Computed values

[r²SCAN+rVV10] PbZrO3 (P21/c), (110) surface, 8.7 Å film: ionization potential = 5.1 eV
[GGA-PBEsol] Ga₂Al₃As₂Sb₃(11-20) (#160), 6.3 Å thick: ionization potential = 5.0 eV
[r²SCAN] BaGaAl(100) (#129), 4.4 Å thick: ionization potential = 2.7 eV
[r²SCAN+D3(BJ)-ATM] Ga₄BNP₄(010) (#8), 7.2 Å thick: ionization potential = 5.4 eV
[GGA-PBEsol] CuCd₂InS₄(100) (#121), 8.5 Å thick: ionization potential = 4.9 eV
[HSE] Mo2SSe2Te, Br substituting for S in a sheet, 25% Br (remark: doubtful): ionization potential = 4.3 eV
[MS1] ZnVO₃(001) (#2), 5.0 Å thick: ionization potential = 5.4 eV
[r²SCAN+D3(BJ)] GeSSe (#25), nanosheet, thickness 1 layer (remark: doubtful): ionization potential = 4.8 eV